Compound; Case; Theory; Remark; Bader atomic charge Q of the attacked gallium centre [e]; Atoms-in-molecules (AIM) net charge of the leaving oxygen [e]; Bader charge of the molecule-derived F [e]; Partial charge (Bader) on the transferred H [e]
Ga2O3 glass; reaction Ga-O + HF → Ga-F + H-O of one molecule with one Ga-O bond, for one 1.84 Å Ga–O linkage taken as typical, its target Ga having 5 bonds to O and its leaving O bridging 3 Ga at 99° and 129° to the linkage, with the molecule at the site before reaction; r2SCAN+rVV10; "a learned potential made the glass; other bonds change too"; 1.94; -1.27; -0.82; 0.74